diffusion of the pair of substitutional Si and a vacancy on Al sites along the (112)[1-10] symmetric tilt grain boundary in θ-CuAl2 | GGA-PBEsol (remark: not checked against measurements; the defect's lowest form includes an antisite, and might come apart; a lower path may exist) | migration barrier (along [1-10]) 1.51 eV | migration barrier (along [11-1]) 1.40 eV | migration barrier in the easiest direction minus the bulk's 0.62 eV | migration barrier in the easiest direction minus the bulk's, plus the segregation energy -0.66 eV
VN (space group P-6m2), Rh migration by the vacancy mechanism, on N's site, paired with a vacancy of N | optB86b-vdW on r2SCAN geometries (remark: not checked against measurements; an upper bound; activation energies built on it missed their lab check) | migration barrier (within the (001) plane) 3.77 eV | upper bound on the migration barrier (in all three dimensions) 3.93 eV
diffusion of the pair of substitutional Cl and a vacancy on Si sites along the Σ11 (113)[1-10] symmetric tilt grain boundary in fluorite CoSi2 | r²SCAN (remark: not checked against measurements; a lower path may exist) | migration barrier (along [1-10]) 2.46 eV | migration barrier (along [33-2]) 2.53 eV | migration barrier in the easiest direction minus the bulk's 0.52 eV | migration barrier in the easiest direction minus the bulk's, plus the segregation energy -1.79 eV
cubic Y2O3 (space group Ia-3), S migration by the vacancy mechanism, path: the lowest for long-range travel, on O's site, paired with a vacancy of O, charge +2 | HSE (remark: not checked against measurements) | migration barrier 2.86 eV
rock salt zirconium(III) nitride (space group Fm-3m, no. 225), fluorine–vacancy pair moving on the nitrogen sublattice, path: the lowest for long-range travel | GGA-PBEsol (remark: not checked against measurements) | migration barrier 2.59 eV | migration volume (positive if pressure raises the barrier) 6.3 Å³ | slope of the migration barrier with tensile biaxial strain in the (001) plane (minimum over orientations) -227 meV/% | slope of the migration barrier with tensile biaxial strain in the (001) plane (maximum over orientations) -114 meV/% | slope of the migration barrier with tensile strain under uniaxial stress along [100] (minimum over orientations) -120 meV/% | slope of the migration barrier with tensile strain under uniaxial stress along [100] (maximum over orientations) -25 meV/%
zinc-blende InP (space group F-43m), Sb migration by the interstitial mechanism, path: the lowest for long-range travel, charge +3 | r²SCAN | migration barrier 0.83 eV
nickel disilicide (NiSi<sub>2</sub>) (space group Fm-3m, no. 225), platinum diffusion via vacancies, occupying the Si lattice site, associated with a missing Si atom | RPBE on r2SCAN geometries (remark: not checked against measurements; a lower, disordered structure isn't counted; an upper bound; activation energies built on it missed their lab check) | migration barrier (in all three dimensions) 1.47 eV | top of the highest hop in which the guest moves (above the lowest guest-vacancy pair) 0.70 eV
diffusion of the pair of substitutional S and a vacancy on Al sites in bulk Al3Sc | GGA-PBEsol (remark: the same calculation in r2SCAN missed its lab check) | migration barrier 1.35 eV
AlTa<sub>2</sub>C (space group P6<sub>3</sub>/mmc, no. 194), palladium diffusing interstitially | RPBE on r2SCAN geometries (remark: not checked against measurements) | migration barrier (within the (001) plane) 0.58 eV | solution energy at the highest saddle (against bulk Pd) 0.96 eV
tantalum(III) nitride (TaN) (space group P-62m, no. 189), iron diffusion via vacancies, occupying the Ta lattice site, associated with a missing Ta atom | r²SCAN (remark: not checked against measurements; activation energies built on it missed their lab check) | migration barrier (along [001]) 3.59 eV | upper bound on the migration barrier (within the (001) plane) 4.11 eV | upper bound on the migration barrier (in all three dimensions) 5.08 eV | top of the highest hop in which the guest moves (above the lowest guest-vacancy pair) 2.67 eV
theta-aluminium oxide (space group C2/m, no. 12), zinc–vacancy pair moving on the aluminum sublattice, path: the lowest for long-range travel along one line, charge -4 | r²SCAN (remark: the pair may not be bound; not checked against measurements) | migration barrier 2.23 eV
BN (space group F-43m), Br migration by the interstitial mechanism, path: the lowest for long-range travel, charge +1 | GGA-PBEsol (remark: not checked against measurements) | migration barrier 5.27 eV | migration volume (positive if pressure raises the barrier) 0.5 Å³ | slope of the migration barrier with tensile biaxial strain in the (001) plane (minimum over orientations) -163 meV/% | slope of the migration barrier with tensile biaxial strain in the (001) plane (maximum over orientations) 55 meV/% | slope of the migration barrier with tensile strain under uniaxial stress along [110] (minimum over orientations) -159 meV/% | slope of the migration barrier with tensile strain under uniaxial stress along [110] (maximum over orientations) 192 meV/%
NbSi2 (space group P6222), Fe migration by the interstitial mechanism | optB86b-vdW on r2SCAN geometries (remark: not checked against measurements) | migration barrier (along [001]) 2.27 eV | migration barrier (in all three dimensions) 2.46 eV | solution energy at the highest saddle (against bulk Fe) 3.59 eV
titanium disilicide (TiSi<sub>2</sub>) (space group Cmcm, no. 63), aluminum diffusion via vacancies, Si-site substitution plus Si vacancy, a < c < b cell convention | optB86b-vdW on r2SCAN geometries (remark: not checked against measurements; activation energies built on it missed their lab check) | migration barrier (along [100]) 0.62 eV | upper bound on the migration barrier (within the (010) plane) 0.63 eV | upper bound on the migration barrier (in all three dimensions) 1.89 eV | top of the highest hop in which the guest moves (above the lowest guest-vacancy pair) 0.37 eV
hafnium metal (Hf) (space group P6<sub>3</sub>/mmc, no. 194), palladium diffusion via vacancies, occupying the Hf lattice site, associated with a missing Hf atom | r²SCAN (remark: not checked against measurements) | migration barrier (within the (001) plane) 0.77 eV | upper bound on the migration barrier (in all three dimensions) 0.87 eV | top of the highest hop in which the guest moves (above the lowest guest-vacancy pair) 0.77 eV | solute-vacancy binding energy (positive if they attract) 0.09 eV
pentatitanium trisilicide (Ti<sub>5</sub>Si<sub>3</sub>) (space group P6<sub>3</sub>/mcm, no. 193), hafnium diffusion via vacancies, occupying the Ti lattice site, associated with a missing Ti atom | optB86b-vdW on r2SCAN geometries (remark: not checked against measurements; a structure wasn't relaxed in its final electronic state; activation energies built on it missed their lab check) | migration barrier (along [001]) 2.78 eV | upper bound on the migration barrier (in all three dimensions) 3.61 eV | top of the highest hop in which the guest moves (above the lowest guest-vacancy pair) 2.68 eV
zirconium(IV) carbide (ZrC) (space group Fm-3m, no. 225), titanium diffusion via vacancies, occupying the Zr lattice site, associated with a missing Zr atom | PBEsol on r2SCAN geometries (remark: not checked against measurements; a lower path may be missing; activation energies built on it missed their lab check) | migration barrier (in all three dimensions) 5.24 eV | top of the highest hop in which the guest moves (above the lowest guest-vacancy pair) 4.73 eV
tantalum(IV) carbide (TaC) (space group Fm-3m, no. 225), vanadium diffusing interstitially | PBEsol on r2SCAN geometries (remark: not checked against measurements) | migration barrier (in all three dimensions) 0.87 eV | solution energy at the highest saddle (against bulk V) 8.67 eV
molybdenum monophosphide (MoP) (space group P-6m2, no. 187), gold diffusion via vacancies, occupying the Mo lattice site, associated with a missing Mo atom | PBEsol on r2SCAN geometries (remark: not checked against measurements; a structure wasn't relaxed in its final electronic state; a saddle isn't fully relaxed; activation energies built on it missed their lab check) | migration barrier (within the (001) plane) 4.06 eV | upper bound on the migration barrier (in all three dimensions) 5.72 eV | top of the highest hop in which the guest moves (above the lowest guest-vacancy pair) 0.28 eV
AlMo<sub>3</sub> (space group Pm-3n, no. 223), tin diffusion via vacancies, occupying the Mo lattice site, associated with a missing Mo atom | PBEsol on r2SCAN geometries (remark: not checked against measurements; an upper bound; activation energies built on it missed their lab check) | migration barrier (along [010]) 4.09 eV | upper bound on the migration barrier (in all three dimensions) 4.32 eV | top of the highest hop in which the guest moves (above the lowest guest-vacancy pair) 2.57 eV
titanium (Ti) (space group P6<sub>3</sub>/mmc, no. 194), palladium diffusing interstitially | r²SCAN (remark: not checked against measurements; a lower path may be missing; activation energies built on it missed their lab check) | migration barrier (within the (001) plane) 0.38 eV | upper bound on the migration barrier (in all three dimensions) 0.46 eV
dipalladium silicide (Pd<sub>2</sub>Si) (space group P-62m, no. 189), germanium diffusion via vacancies, occupying the Pd lattice site, associated with a missing Pd atom | optB86b-vdW on r2SCAN geometries (remark: not checked against measurements; activation energies built on it missed their lab check) | migration barrier (within the (001) plane) 1.17 eV | upper bound on the migration barrier (in all three dimensions) 1.78 eV | top of the highest hop in which the guest moves (above the lowest guest-vacancy pair) 0.98 eV
dititanium nitride (Ti<sub>2</sub>N) (space group P4<sub>2</sub>/mnm, no. 136), zinc diffusing interstitially | PBEsol on r2SCAN geometries (remark: not checked against measurements) | migration barrier (along [001]) 0.11 eV | migration barrier (in all three dimensions) 2.77 eV | solution energy at the highest saddle (against bulk Zn) 3.92 eV
TiRu (space group Pm-3m, no. 221), gold diffusion via vacancies, occupying the Ti lattice site, associated with a missing Ti atom | r²SCAN (remark: not checked against measurements; an upper bound; activation energies built on it missed their lab check) | migration barrier (in all three dimensions) 2.55 eV | top of the highest hop in which the guest moves (above the lowest guest-vacancy pair) 2.50 eV